compound	symmetry	case	expt.	method	remark	surface formation energy [J/m²]
ordered PbS0.8Te0.2	C2/m	(100) surface plane, 12.4 Å film	-	PBE	-	0.32
2H-CuInO2	P63/mmc	(11-20) surface plane, 6.6 Å film	-	PBEsol	-	0.91
C8Rb	P6/mmm	(10-10) surface plane, 8.6 Å film	-	LDA	-	3.17
Li4BaN2	I41/amd	(110) surface, 6.8 Å film	-	PBE	doubtful: it includes the strain energy of another functional's geometry	1.03
MnZn	Pm-3m	(110) surface, 12.7 Å film	-	WC	not the ground state; doubtful: it includes the strain energy of another functional's geometry	1.84
As2Be2Mg	P-3m1	(11-20) surface plane, 7.5 Å film	-	LDA	doubtful: it includes the strain energy of another functional's geometry	0.88
β-brass (CuZn)	Pm-3m	(110) surface, 6.2 Å film	-	optB88-vdW	-	1.63
AlCu	Pmmn	(001) surface plane, 10.3 Å film	-	PET-OMat-S (machine-learned potential)	-	1.30
AuGe2Zn	Pmn21	(100) surface plane, 6.0 Å film	-	PET-OMAD-S (machine-learned potential)	-	0.54
HfZrN2	C2/m	(010) surface, 6.4 Å film	-	PET-OMat-S (machine-learned potential)	-	1.90
hcp Ni	P63/mmc	(10-10) surface, 4.2 Å film	Ni (Fm-3m): mean surface energy = 1.86 J/m²	r2SCAN+rVV10	doubtful: it includes the strain energy of another functional's geometry	2.47
GeN4Si2	P21/m	(010) surface plane, 7.5 Å film	-	LDA	doubtful: it includes the strain energy of another functional's geometry	2.84
α-quartz-type BeF2	-	(0001) surface plane, 8.7 Å film	-	r2SCAN	-	0.95
B2CoFe2Ni	Fmm2	(110) surface plane, 7.1 Å film	-	PET-OMat-S (machine-learned potential)	-	2.45
Ti2Cd	I4/mmm	(110) surface, 10.1 Å film	-	PET-OMat-S (machine-learned potential)	-	1.53
ZnCd2Hg3S3Te3	Cm	(010) surface, 19.5 Å film	-	r2SCAN+rVV10	doubtful: it includes the strain energy of another functional's geometry	0.32
omega-Ti	-	(11-20) surface plane, 11.3 Å film	Ti (phase not stated): mean surface energy = 1.69 J/m² (at melting point)	LDA (VWN)	doubtful: it includes the strain energy of another functional's geometry	2.31
BiPd	P63/mmc	(10-10) surface plane, 7.4 Å film	-	PBE	doubtful: it includes the strain energy of another functional's geometry	0.66
PtPdGeSi	Pmc21	(010) surface, 6.2 Å film	-	PBE	-	1.60
cubic NSc	-	(001) surface plane, 6.7 Å film	-	PBE	doubtful: it includes the strain energy of another functional's geometry	1.15
rutile SnO2	P42/mnm	(100) surface, 4.8 Å film	-	PBEsol	-	1.29
face-centered tetragonal In	-	(100) surface plane, 10.1 Å film	In (I4/mmm): mean surface energy = 0.63 J/m² (generally measured just below the melting point)	rev-vdW-DF2	-	0.52
CrMo2	I4/mmm	(110) surface plane, 8.7 Å film	-	rVV10	doubtful: it includes the strain energy of another functional's geometry	3.02
Mo	Im-3m	(111) surface plane, 4.5 Å film	Mo (bcc, Im-3m): mean surface energy = 2.2 J/m²	PBEsol	-	3.33
AlGaInP3	Imm2	(010) surface plane, 6.0 Å film	-	PBE	-	0.77
Au3Zn	Pm-3m	(111) surface plane, 4.6 Å film	-	LDA	doubtful: it includes the strain energy of another functional's geometry	1.31
Nb2W5	C2/m	(001) surface, 15.7 Å film	-	r2SCAN	doubtful: it includes the strain energy of another functional's geometry	3.54
elpasolite-type AgCs2F6In	-	(110) surface plane, 6.4 Å film	-	PBEsol	-	0.30
InGaP2	P3m1	(11-20) surface, 4.0 Å film	-	r2SCAN	-	0.56
monoclinic NiP2	C2/c	(001) surface, 9.7 Å film	-	PBE	doubtful: it includes the strain energy of another functional's geometry	1.63
S2TlY	R-3m	(11-20) surface plane, 5.9 Å film	-	SevenNet-0 (machine-learned potential)	-	0.70
ordered Cd0.5Zn0.5Te	R3m	(11-20) surface plane, 9.0 Å film	-	PBE	-	0.19